Compound & Space group & System & Functional & Remark & Result \\
\hline
single H2 molecule in an interstitial position in amorphous 1:2 Ga-Zn oxide & - & - & r²SCAN & a learned potential made the glass; not checked against measurements & standard deviation over void-adjacent sites of the lowest single-step barrier for H2 dissociation into a metal-bound H and a hydroxyl in charge state 0 0.21 eV; H2 migration barrier standard deviation (lowest single hop per site, over sites next to voids, defect charge 0) 0.32 eV \\
an extra Cu atom in borophosphosilicate glass with three B and two P to 14 Si & - & charge 0, mean over cells & PBEsol on r²SCAN geometries & not checked against measurements; the glass is a bond-switching model & energy barrier to migrate 10 Å from the most stable site 1.03 eV \\
Σ9 [1-10] (5 5 11)/(1 1 13) ATGB in fcc Cu & - & - & r²SCAN & may depend on the cell's size & largest interstitial void radius, measured to the nearest nucleus 1.94 Å \\
lutetium-doped wurtzite AlN (33.3% of cation sites) & - & (0001)-oriented film at -3% epitaxial strain, biaxial, one Al32Lu16N48 special quasirandom structure, uniform switching through the hexagonal layered (h-BN-type) phase & r²SCAN & the same calculation in r2SCAN+rVV10 missed its lab check; real films switch at far lower fields & ideal coercive field from the steepest point of the switching energy profile, forward 44.7 MV/cm; homogeneous-switching coercive field from the path's steepest slope, backward 45.2 MV/cm \\
4H-SiC & P63mc & Cr on C's site, 4H polytype, quasi-cubic (k) C site, charge +1, 3 unpaired electrons, Cr relaxed off the site, like an interstitial beside a vacancy, no free-carrier scattering, 1e20 defects/cm³, 300 K, relaxation-time approximation & r²SCAN + T-matrix and Boltzmann transport & this method missed its lab check on dopants that give free carriers; the defect's scattering is probably a little low; leaves out scattering by the defect's spin or reorientation & frequency below which phonons contribute 50% of κ_L 2.4 THz; phonon mean free path Λ corresponding to a normalized cumulative thermal conductivity of 50% 2100 nm \\
the gas-phase reaction GeMe3(NHtBu) → GeMe3 + NHtBu & - & - & PBE0-D3(BJ) & not checked against measurements & DH_298 (bond dissociation enthalpy) 328.8 kJ/mol; ΔS(298 K, 1 bar) for the reaction 193 J/(mol K) \\
gas-phase dissociative ionization e⁻ + TiCl4(NMe3) → TiCl3(NMe3) + Cl⁺ + 2 e⁻ & - & - & PBE0-D3(BJ)//ωB97X-D3(BJ) & not checked against measurements & thermodynamic energy threshold E_thr at 0 K 15.94 eV \\
wurtzite ZnO & P63mc & Ca on Zn's site, neutral & r²SCAN & - & distance between Ca and its 3 nearest O neighbours 2.19 Å; longitudinal force constant Φ_L(Ca–O) for the 3 O atoms nearest to Ca 7.0 eV/Å²; 4th shortest Ca–O interatomic distance 2.22 Å; k_stretch(Ca–O) for the 4th nearest O 5.9 eV/Å² \\
YAl3N4 & Cm, monoclinic & substitutional indium on the yttrium site (In(Y)), alloy with an ordered atomic arrangement & r²SCAN & - & shortest In–N bond length, q = 0 2.08 Å; indium displacement from the lattice site in the 0 charge state 0.05 Å \\
surface reaction NH3(ads) + O(ads) → NH2(ads) + OH(ads) on Si-terminated IrSi(011) (lattice parameters b < a < c) & - & - & rev-vdW-DF2 & this method missed its lab check; a lower minimum lies just before the saddle; the saddle is mainly another motion than the bond's breaking; the top lies below the separated reactants or products & E_TS − E_IS, with the reactants adsorbed separately as the initial state -0.37 eV \\
non-crystalline In–Ga–Zn oxide with [In]:[Ga]:[Zn] = 5:1:3 & - & O atom (neighbours Zn at 1.95 Å (which has 4 O), Ga at 2.06 Å (5 O), In at 2.10 Å (5 O), In at 2.34 Å (6 O)), no defects, quench #4 & r²SCAN ΔSCF & not checked against measurements; a learned potential made the glass & O 1s chemical shift in binding energy, referenced to the average of all O sites in the defect-free film 0.13 eV \\
ruthenium monoaluminide & Pm-3m, cubic & random distribution of Mo on the Al sublattice, 12% of Al sites, equivalent to 6.1 per 100 total lattice sites & r²SCAN on PBEsol geometries & - & density of states at the Fermi level 0.62 states/(eV atom) \\
rutile (titanium(IV) oxide) & - & substitutional chlorine on the oxygen site (Cl(O)) & r²SCAN & - & shortest Cl–Ti bond length, q = +1 2.30 Å; chlorine displacement from the lattice site in the +1 charge state 0.19 Å; shortest Cl–Ti bond length, q = 0 2.29 Å; chlorine displacement from the lattice site in the 0 charge state 0.15 Å \\
a-Si3N4 slab terminated by NH2 (4.3 nm⁻²) and NH (4.3 nm⁻²) & - & benzotriazole adsorbed, A = 1.16 nm², P = 10 Pa & transition-state theory on HSE06-D3(BJ)//r²SCAN+rVV10 & not checked against measurements; one patch of a glass that a learned potential made; the slab has a lower form & lg θ_eq for molecular adsorption at 250 °C, with no reactions considered -2.6 \\
isolated neutral Tc–Sb atom pair & - & most stable electronic state found, plus sign indicates excess positive charge on the Sb side & scalar-relativistic r²SCAN & - & dipole moment with the atoms 1.4 Å apart 0.57 D; dipole moment with the atoms 1.5 Å apart 0.77 D; dipole moment with the atoms 1.6 Å apart -0.31 D; dipole moment with the atoms 1.8 Å apart -1.03 D; dipole moment with the atoms 2 Å apart -1.31 D; dipole moment with the atoms 2.2 Å apart -2.46 D \\
2H-MoSe2:As (P63/mmc, [As] = 5.0×10²⁰ cm⁻³, 1.56% of Se sites) & - & layered bulk, neutral dopants in a periodic supercell, undoped r2SCAN+rVV10 lattice parameters, without SOC & LAK on r²SCAN+rVV10 geometries & the same calculation in HSE06 missed its lab check & rigid-band c-axis hole optical mass of the dopant-free host at the same carrier concentration 1.34 m₀; m*_opt ⊥ c (rigid-band model of the undoped host at the same hole density) 0.872 m₀ \\
reaction Al(CH3CH(CH2)CH3)3Cl* + Cu* → Al(CH3CH(CH2)CH3)2Cl* + Cu(CH3CH(CH2)CH3)* on Al-terminated θ-CuAl2(001) & - & - & RPBE//rev-vdW-DF2 & the surface itself rearranges; the saddle is only one stage's, and another may be higher; DFT didn't follow the whole path; the saddle is mainly another motion than the bond's breaking & E_TS − E_IS, with the reactants adsorbed separately as the initial state 0.33 eV \\
Si-substituted Pca2₁ HfO2, 6.25% of cation sites & - & epitaxial constraint: polar phase (001), biaxial strain -2%, orientation of lowest energy for this phase, 1 SQS, Hf30Si2O64 & r²SCAN+rVV10 & - & Bader charge of Si (average) 3.29 e; Bader charge of Hf (average) 2.73 e; Bader charge of O (average) -1.38 e \\
gas-phase reaction cyclo[CH(SiI3)CHCHCHCH] → cyclo[C(SiI2)CHCHCHCH] + HI & - & - & r²SCAN-D4//PBE0-D3(BJ) & not checked against measurements & enthalpy change for the reaction at 298 K 246.5 kJ/mol \\
non-crystalline In–Ga–Zn oxide with [In]:[Ga]:[Zn] = 1:3:2 & - & Ga atom (with a share of the trapped electrons; neighbours O at 1.90, 1.91 and 1.95 Å; nearest metal Zn at 2.36 Å; 3.81 Å from the defect) at an O vacancy holding one H (charge -1; as H on metal; the missing O was bonded to 2 In, 1 Ga and 1 Zn; nearest metals Ga at 1.8 Å, In at 1.9 Å, Zn at 2.6 Å, In at 3.0 Å and Ga at 3.6 Å) & r²SCAN & such values missed their lab check; a learned potential made the glass; it may ionize in a larger cell; metals trap two of the electrons, and in HSE06 such forms are almost never as stable as charge +1 & C_Q(⁷¹Ga) -22.1 MHz; asymmetry parameter of the nuclear quadrupole interaction 0.86 \\
Mo(100) with one top-layer Mo atom replaced by Mg & - & - & RPBE on rescaled rev-vdW-DF2 geometries & the same calculation in rev-vdW-DF2 missed its lab check on pure metals & Mg-for-Mo substitution energy vs. solid magnesium and molybdenum -1.20 eV \\
aqueous cleavage of the Si-O bond of Si(CH2Cl)(OH)2-OSiH3 (a cluster model of a low-k film or a silane's monolayer) by acid hydrolysis with H3O⁺ & - & associative pathway, 3 additional explicit waters, etchant concentration 1 mol/L & ωB97M-V/C-PCM//B3LYP-D4 & this method missed its lab check; probably too high, as the hydronium must stay beside the bond & Gibbs free energy of activation ΔG‡ at 25 °C for the greatest climb from the reactants or any previously reached minimum 92.8 kJ/mol; log10 k (Eyring, per bond, k in s⁻¹, 25 °C, 1 M etchant) -3.5 \\
non-crystalline In–Ga–Zn oxide with [In]:[Ga]:[Zn] = 4:1:1 & - & O atom (of a hydroxyl; neighbours In at 2.12 Å (which has 6 O), In at 2.20 Å (6 O), In at 2.38 Å (6 O); H at 0.984 Å; 0.98 Å from the defect) at interstitial H (charge +1; as a hydroxyl; nearest metals In at 2.7 Å, In at 2.7 Å, In at 2.8 Å, In at 3.0 Å and In at 3.1 Å), 1 eV line broadening, absolute energy scale set by the measured peak of ZnO & r²SCAN with a full core hole & such values missed their lab check; a learned potential made the glass; the structure isn't a minimum in HSE06; includes a lasting rearrangement of the glass & O K-edge onset energy (σ = 0.25 Mb) 533.25 eV; E_centroid (O K-edge XAS, 528–548 eV) 539.53 eV; O K-edge XANES peak energy (peak 1 of 2) 537.3 eV; photon energy of O K-edge absorption peak 2 of 2 545.1 eV \\
gaseous GaMe(NMe3) & - & name: methyl(trimethylamine)gallium & CCSD(T)//ωB97X-D3(BJ) & not checked against measurements & IP_vert 6.94 eV; adiabatic IP 6.40 eV \\
a stack of α-In2Se3-type Ga2Se3 (fourfold side up), α-In2Se3-type Ga2Se3 (fourfold side down) and α-In2Se3-type Ga2Se3 (fourfold side down) (bottom to top) in AcBbA BcCaB CaAbC stacking & - & sites lettered from the bottom, anions in capitals & rev-vdW-DF2 & not checked against measurements & fixed lattice constant (a = a_monolayer) 3.808 Å \\
α-cristobalite SiO2(101) with 4.9 single silanols per nm² & - & band of the antisymmetric C-H stretch of CH3 bonded to O (4 modes per cell) at the reacting site after the step O-H* + Si(nPr)(OMe)3 → O-Si(nPr)(OMe)2* + MeOH, 1.6 nm² cell & r²SCAN+rVV10 & the product may have lower forms & mean length of the bonds involved in the stretch 1.091 Å; Cartesian force constant of the bonded pair projected onto the bond axis 30.4 eV/Å² \\
gas-phase dissociative electron attachment e⁻ + 1,3-C4F6 → CF2CFCFCF + F⁻ & - & parent molecule: hexafluoro-1,3-butadiene & PBE0-D3(BJ)//ωB97X-D3(BJ) & not checked against measurements & thermodynamic energy threshold E_thr at 0 K 2.18 eV \\
reaction Ni(iPr-dad)2(g) + 3 Al(N(CH3)2)3(g) → NiAl3(s) + 3 HN(CH3)2(g) + 6 CH3CCH(g) + 10 HCN(g) + 31/2 H2(g) & - & iPr-dad: 1,4-diisopropyl-1,4-diazabutadiene & optB88-vdW//rev-vdW-DF2 & this method missed its lab check, putting depositions too far uphill & ΔE_elec of reaction 34.20 eV; ΔG_rxn (200 °C, each gas at 1 bar) 7.88 eV; ΔG_rxn (300 °C, each gas at 1 bar) 3.35 eV; ΔG_rxn (400 °C, each gas at 1 bar) -1.19 eV \\
aluminum interstitial in amorphous ZrSiO4 & - & E_F = E_CBM − E_g/2 & HSE06 on r²SCAN geometries & not checked against measurements; a learned potential made the glass & lowest-energy charge state 3 e \\
Zr-doped wurtzite Al0.75Sc0.25N with Zr on 6.25% of cation sites and charge-compensating vacancies on 2.08% of cation sites & - & (0001) film, ε_xx = ε_yy = +1%, single SQS cell (Al32Sc12Zr3N48) & r²SCAN+rVV10 & not checked against measurements & static k value perpendicular to the c-axis at fixed strain 9.79; clamped static relative permittivity along the c axis 15.76 \\
fluorosilicate glass (SiOF) with 7 atomic percent fluorine (model composition Si36F8O68) & - & one Cl2 molecule, one cell's bottleneck, 11 Si/11 O ring, center 1.98 Å from nearest undisplaced glass atom, min. contact Cl–F 2.76 Å & r²SCAN on r²SCAN+rVV10 geometries & not checked against measurements; the glass is a bond-switching model & permeation activation energy E_P (maximum along the most favorable pathway through the glass, measured from the free gas) 1.56 eV; E_a for diffusion (highest transition state on the easiest route through the glass vs. the most stable site) 1.58 eV \\
indium gallium zinc oxide & P2/m, monoclinic & vacancy–zinc defect pair (Vac(O)–Zn(Ga)), ordered cation arrangement, most stable geometry at each charge q & r²SCAN & not checked against measurements & relaxation volume (charge state -1, electron reservoir at the VBM) -4.4 Å³; charge-state -1 relaxation volume, Fermi level pinned to the conduction band edge -7.6 Å³; change in formation energy per unit tensile biaxial strain in the (001) plane for charge state -1 with the Fermi level at the valence band maximum 62 meV/%; formation energy strain slope, uniaxial tension ∥ [100], q = -1, E_F − E_VBM = 0 28 meV/% \\